Task: estimate the DFT-LDA result for ordered Sc0.4In0.6N in R3m.
Answer: computed smallest direct gap 0.853 eV

Q: What does HSE06 hybrid DFT give for As substituting for Ge in IrNiGe2Si2 in R-3m (1 in 8)?
A: The density of states within about 0.4 eV of the Fermi level is 0.207 states/eV per atom.

Task: estimate the N12 result for a S(O) center (4-fold site) in NaBiZr2O6 in R3 (1 in 18).
Answer: substitution energy 2.97 eV

Task: estimate the HISS result for the (101) surface of Ca3Al2O6 in I4/mmm (3.6 Å film).
Answer: electron affinity 1.72 eV

Task: estimate the SG4 result for Ti8In in I4/mmm (remark: doubtful: it includes the strain energy of another functional's geometry).
Answer: formation energy -0.06 eV per atom

Task: estimate the HSE12 result for the CsLiTlBi(11-20) surface in R3m (4.9 Å film).
Answer: computed smallest direct gap 1.585 eV

Task: estimate the DFT (PBEsol) result for a neutral Va(Te) center (site 2 of 2) in Mn2TiCrTe6 in R3 (30-atom cell).
Answer: density of states within about 0.4 eV of the Fermi level 0.674 states/eV per atom, spin polarisation near the Fermi level 5.78 %, net spin moment of the cell 7.509 μB and largest spin moment on one atom 3.597 μB

Q: What does DFT (PBEsol) give for P substituting for Cu in Cu2O in Pn-3m (1 in 32) (remark: doubtful: the moment doesn't fit the electron count, so bands are partly filled on this k-mesh)?
A: The net spin moment of the cell is 1.407 μB and the largest spin moment on one atom is 0.213 μB.

Task: estimate the PBEsol+D3 result for a neutral P(Hg) center in AgHgPS4 in Pc (28-atom cell).
Answer: net spin moment of the cell 1 μB and largest spin moment on one atom 0.378 μB

Q: What does HSEsol give for the TiAl6(100) surface in C2/m (4.7 Å film)?
A: The work function is 4.00 eV.

Task: estimate the PET-MAD-S 1.6 (machine-learned potential) result for ordered Hf2.5Ti1.5Ru in P1.
Answer: volume 18.6 Å³ per atom

Task: estimate the DFT-LDA result for a Mo(Cr) center in CrRh3 in Pm-3m (1 in 8) (remark: doubtful: it includes the strain energy of another functional's geometry).
Answer: substitution energy -0.64 eV